Computed values

When rhombohedral GeO3Ti (R-3, #148) is calculated with r2SCAN with independent particles and HSE06's gap, at long wavelengths, the long-wave birefringence by independent particles is 0.171 and the long-wave refractive index by independent particles is 2.25. When Li4CaSn4Te7 (P3m1) is calculated with r2SCAN+rVV10 with independent particles and HSE06's gap, at long wavelengths, the long-wave birefringence by independent particles is 0.311 and the long-wave refractive index by independent particles is 4.28. When TeSeO4 (Ima2) is calculated with r2SCAN with independent particles and HSE06's gap, at long wavelengths, the long-wave birefringence by independent particles is 0.274 and the long-wave refractive index by independent particles is 2.06. We ran r2SCAN with independent particles and HSE06's gap, at long wavelengths on triclinic F2O3SnW (P1, #1) and found that its long-wave birefringence by independent particles is 0.096 and its long-wave refractive index by independent particles is 2.04.